DFT-PBEsol run on GaAlWO6 in P-42_1m, (100) facet, 6.9 Å thick finished: electron affinity = 5.77 eV
HSEsol run on cadmium oxide in P4_2/mnm, (001) facet, 7.2 Å thick finished: calculated smallest direct gap = 1.765 eV [expt.: bulk CdO (Fm-3m): smallest direct gap 2.28 eV]
DFT-PBEsol run on TiTaC2 in R-3m, (10-10) facet, 5.4 Å thick finished: work function = 4.25 eV
DFT-PBEsol run on InGa2ScN4 in P3m1, (11-20) surface, 8.4 Å film finished: surface energy = 1.40 J/m²
DFT-PBEsol run on barium disilicide in P6/mmm, (11-20) facet, 10.2 Å thick finished: work function = 3.13 eV
PET-OMAD-S (machine-learned potential) run on ordered Ta0.5Nb0.5P in Cm, neutral vacant Ta site (site 1 of 2), 24-atom supercell, referenced to the pure elements finished: formation energy = 3.73 eV
DFT-PBE run on ordered Hf0.5Zr0.5N in P-6m2, neutral vacant Zr site, 36 atoms/cell finished: mean outward shift of the defect site's first shell of neighbours = 0.097 Å, largest shift of a host atom = 0.099 Å
PBE+D3(BJ) run on ordered Sn0.5Ge0.5SSe in Pm finished: lattice constant a = 5.868 Å, lattice constant b = 3.635 Å, lattice constant c = 6.309 Å, density = 5.102 g/cm³, mean distance to the nearest neighbour = 2.528 Å, β of the conventional cell = 90.10 °
DFT-PBE run on Y3BiO4Se2 in Amm2 finished: mean electron effective mass = 0.92 electron masses
PET-OMat-S+D3(BJ) (machine-learned potential) run on GaAl2AsSb2 in Cm, neutral Sb vacancy, 30-atom cell, from the pure elements finished: formation energy = 2.96 eV
PET-MAD-S 1.6 (machine-learned potential) run on Zr3InN4 in Pm-3m finished: volume = 12.3 Å³ per atom
PET-OMAD-S (machine-learned potential) run on PtNiAl2 in Pmn21, (100) surface, 4.1 Å film finished: surface energy = 1.72 J/m²
DFT-PBEsol run on ordered GeS1.25Se0.75, 2D form finished: mean distance to the nearest neighbour = 2.432 Å, height between the outermost atoms = 3.170 Å, lattice constant a = 3.468 Å, lattice constant b = 11.92 Å, mean distance from Ge to its 6 nearest neighbours = 2.460 Å
MACE-MPA-0 (machine-learned potential) run on Fe2CoNi in Pmmm finished: volume = 11.5 Å³ per atom
PET-OMat-S (machine-learned potential) run on YNbN2S in P-6m2 finished: volume = 15.2 Å³ per atom
HSE06@PBE run on rhodium(III) sulfide, (0001)-oriented film, about 8 Å thick, with aluminum in place of the outermost rhodium finished: calculated band gap = 1.92 eV
PBE+D3(BJ) run on ordered BiSbSe0.5S0.5Te2 in Cm, 2D form, 2-layer stack finished: mean electron effective mass = 0.11 electron masses
HSE06@PBE run on In2Hf2O7 in C2/m finished: calculated band gap = 4.11 eV
DFT-PBEsol run on CoNiB2 in P21/m, (001) surface, 16.0 Å film finished: work function = 4.70 eV
rev-vdW-DF2 run on GeSb2S4 in R3m, neutral Sb on the S site (site 1 of 4), 28 atoms/cell finished: mean outward shift of the defect site's first shell of neighbours = 0.062 Å, largest shift of a host atom = 0.106 Å
DFT-PBE run on TiNbGe4 in C2, Hf at the Ti position, 1 of 5 replaced finished: substitution energy = -0.07 eV
DFT-PBE run on ordered Mg0.5Zn0.5GeO2 in Cmmm finished: formation energy = -1.21 eV per atom
SCAN run on ZrSSe in P3m1, 2D form, 3-layer stack (remark: doubtful) finished: ionization potential = 6.15 eV
PET-OMat-S (machine-learned potential) run on Si2CGe in P3m1, (11-20) surface, 10.3 Å film finished: surface energy = 0.18 J/m²
DFT-r2SCAN run on Ga2AlAs2Sb in P3m1, Sn at the Al position, 1 of 4 replaced finished: substitution energy = 1.55 eV
PBE+D3(BJ) run on 1T-TaS2 in P-3m1, sheet, 2 layers finished: density of states within about 0.2 eV of the Fermi level = 0.492 states/eV per atom
HSE06+D3(BJ) run on ordered LiAgCl1.5Br0.5 in R3m finished: calculated band gap = 3.99 eV
PBE+D3(BJ) run on monoclinic indium monoselenide, 2D form, 4-layer stack finished: mean distance to the nearest neighbour = 2.688 Å, height between the outermost atoms = 16.50 Å, mean spacing of the layers = 4.421 Å
DFT-r2SCAN run on GdPd2P2 in I4/mmm finished: largest spin moment on one atom = 7.035 μB
SevenNet-0 (machine-learned potential) run on 1T-titanium diselenide (remark: doubtful: it includes the strain energy of another functional's geometry) finished: formation energy = -1.11 eV per atom
EAM (force field) run on NiCu3 in Pmmm, (110) facet, 6.1 Å thick finished: surface energy = 2.19 J/m²
HSE06@PBE run on ordered Mg0.25Cd0.25Zn0.5S in P3m1, neutral vacant S site (next to 1 Cd and 3 Zn), 32 atoms/cell finished: calculated widest gap near the Fermi level = 2.164 eV, calculated gap between filled and empty levels = 2.164 eV